Simulation summary

When SrCu4As2 [R-3m, no. 166] (r2SCAN-relaxed structure) is calculated with r2SCAN+SOC + Boltzmann transport with a constant mean free path (remark: the same calculation in r2SCAN missed its lab check), the ordinary RH (B ∥ a, B → 0, 295 K) is -12.0 ×10⁻¹⁰ m³/C, the 295 K low-field ordinary Hall coefficient (B along c, electrons negative, holes positive) is 7.17 ×10⁻¹⁰ m³/C and the directionally averaged low-field Hall coefficient R0 at T = 295 K is -5.58 ×10⁻¹⁰ m³/C.

When the PtS2/Ga2S3 heterobilayer with polar α-In2Se3-type Ga2S3 (1×1 on 1×1 unit cells, polar layer strained to match, value with its dipole toward PtS2 minus value with it pointing away) is calculated with r2SCAN+rVV10 (remark: not checked against measurements), the ΔE/A is 0.71 meV/Å^2, the change in electrostatic potential difference (top vacuum minus bottom vacuum) is 3.216 V, the shift in CB offset, PtS2 edge minus polar-layer edge is -1.561 eV and the change in the mean on-site electrostatic potential of PtS2 referenced to that of the polar layer is 1.577 V.